Computed values

Formula  Symmetry  Case  Functional  WF [eV]
Cu2AuGa8  P4/mmm  (102) surface  r2SCAN meta-GGA  4.3